Computed values

DFT-LDA gives a sheet of Sb2Te3 (+0.5% in-plane biaxial strain) a ⟨d_NN⟩ of 3.002 Å, a distance between the outermost atomic planes of 7.284 Å, a min. Te–1NN distance of 2.971 Å and a maximum first-shell Te–neighbour separation r_max of 3.126 Å.
MACE-MPA-0 (machine-learned potential) predicts that Sr4RhSbO8 in C2/m has a formation enthalpy of -2.32 eV per atom.
DFT (PBEsol) predicts that CaPd5 in P6/mmm, #191 (+1.6% (0001) biaxial strain, out-of-plane dimension fixed) has a lowest optical-branch frequency at the BZ center (negative for an imaginary mode) of 57.61 1/cm.
AM05 predicts that rutile-type ZrO2 has a computed band-gap energy of 3.59 eV. In the lab, ZrO2 (phase not stated) shows a band gap of 5.7 eV (approximate).
r2SCAN meta-GGA predicts that ordered Al0.2Sc0.8N in R-3m, #166 (under biaxial strain of +2% in the (0001) plane) has a cell parameter a of 3.188 Å, a lattice parameter c of 37.85 Å, a D_calc of 4.141 g/cm3, a ⟨d_NN⟩ of 2.222 Å, a min. Al–1NN distance of 2.155 Å and a maximum first-shell Al–neighbour separation r_max of 2.155 Å.
MACE-MPA-0 (machine-learned potential) predicts that spinel MgAl2S4 (under biaxial strain of +0.5% in the (001) plane) has a strain energy of 0.266 meV atom⁻¹ and an average in-plane normal stress (+ tensile, − compressive) of 0.442 GPa.
r2SCAN meta-GGA gives orthorhombic PtSi (under biaxial strain of -1.2% in the (001) plane) a maximum first-shell Pt–neighbour separation r_max of 2.931 Å and an out-of-plane strain normal to (001) of 1.127 %.
DFT (PBE) gives AgP3 in Pm-3m, #221 a D_calc of 5.113 g/cm3, a ⟨d_NN⟩ of 2.846 Å, a cell parameter a of 4.025 Å and an average distance from the P site to its 12 nearest neighbors of 2.846 Å. In experiments on AgP3 (phase not stated), the density is 3.881 g/cm³.